Computed values

- orthorhombic K5NaHg3PbSn2(0 1 3) in Ama2: r²SCAN+rVV10 surface energy 0.42 J/m2
- tetragonal GaS2 (gallium sulfide) in P-4m2: r²SCAN+rVV10 volume 24.7 Å³/atom
- Hf12Re3Ir49 in I4/mmm: r2SCAN shear modulus 196 GPa, Young's modulus 487 GPa
- Zn3Al2Si3P8 in I-43m: LAK bulk modulus 88 GPa
- trigonal ZrTi3Cr2Mn3Fe3(20-21) in P3m1: r2SCAN surface energy 2.27 J/m2
- orthorhombic CaYNiF7 (calcium yttrium nickel fluoride) in Pmn21: r²SCAN+U formation energy -3.71 eV/atom
- rhombohedral Li-Co compound Li2Co in R-3m: r2SCAN largest atomic moment 1.91 μB, magnetisation 0.00 T, size of the spin polarisation at Fermi level 0.00 %, lead of parallel spins over the best other order -11 meV per magnetic atom
- triclinic Cd3Cr9TeS15 in P1: r2SCAN net magnetic moment 1.00 μB/atom
- hexagonal Fe-Al-Sn compound Fe2AlSn in P6/mmm: r2SCAN formation energy -0.03 eV/atom
- trigonal La2Re3O9 (lanthanum rhenium oxide) in P-3c1, (10-12) facet: r2SCAN ionization energy 3.80 eV
- tetragonal Sn4O(PO4)2 in I-42m: r²SCAN+rVV10 density 4.46 g/cm³, energy above competing phases 122 meV/atom, cohesive energy 4.94 eV/atom
- trigonal Cu5FeAlRh5O13 in P3m1: r²SCAN+U density 6.53 g/cm³, energy above competing phases 46 meV/atom
- tetragonal La3Mn2N6 (lanthanum manganese nitride) in I4/mmm: r2SCAN largest atomic moment 2.21 μB, magnetisation 0.00 T, size of the spin polarisation at Fermi level 0.00 %, lead of parallel spins over the best other order -11 meV per magnetic atom
- NbCo7P24 in R-3: r2SCAN formation energy -0.41 eV/atom
- Nb2MoO7 in I4mm: r²SCAN+rVV10 volume 13.0 Å³/atom
- orthorhombic Ba2SrGe2 (barium strontium germanide) in Pnma: r2SCAN density 5.07 g/cm³, energy above competing phases 49 meV/atom, cohesive energy 3.36 eV/atom, states at Fermi level 0.10 per eV per atom
- monoclinic Sc2MoO6 (scandium molybdenum oxide) in C2/c: r2SCAN density 4.47 g/cm³, energy above competing phases 18 meV/atom, cohesive energy 6.50 eV/atom
- orthorhombic SrV3Sb4 (strontium vanadium antimonide) in Fmmm: PBEsol shear modulus 49 GPa, Young's modulus 120 GPa
- monoclinic LaScHfO5 (lanthanum scandium hafnium oxide) in Cc: r2SCAN volume 13.7 Å³/atom
- monoclinic ZnGe2Sb2 in C2/m, start: HSE06: G₀W₀@HSE06 with spin-orbit coupling margin of the class by G0W0 0.27 eV, inversion energy by G0W0 (negative if inverted) -0.27 eV, lasting inversion energy by G0W0 -0.27 eV
- CaRu2As2 in I4/mmm: r2SCAN formation energy -0.74 eV/atom
- BeCN2 in P21/c: r2SCAN formation energy -0.59 eV/atom
- tetragonal Lu-Co-Zn compound LuCo2Zn4 in I4/mmm: r2SCAN net magnetic moment 0.00 μB/atom
- La2CoIrO6 in P21/c: r²SCAN+U volume 12.6 Å³/atom
- rhombohedral Si3BN5 in R-3: r2SCAN formation energy -1.25 eV/atom
- Al7C in P2/m: r2SCAN volume 15.3 Å³/atom
- PbSb2Te4 in P-3m1, no spin: r2SCAN formation energy -0.23 eV/atom
- triclinic ZnSbF6 in P-1, ISPIN = 1: r²SCAN+U+rVV10 volume 13.1 Å³/atom
- trigonal FeMoF6 (iron molybdenum fluoride) in P-3m1: r²SCAN+U shear modulus 26 GPa, Young's modulus 63 GPa
- trigonal ZnNiFeScO5 in P3m1: r²SCAN+U shear modulus 54 GPa, Young's modulus 146 GPa
- hexagonal NiTi2V2N3 (nickel titanium vanadium nitride) in P63/mmc: r2SCAN density 6.09 g/cm³, energy above competing phases 120 meV/atom, cohesive energy 5.99 eV/atom, states at Fermi level 0.57 per eV per atom
- rhombohedral Zr3Cd2B4 (zirconium cadmium boride) in R-3m, (0001) facet: r2SCAN surface energy 0.97 J/m2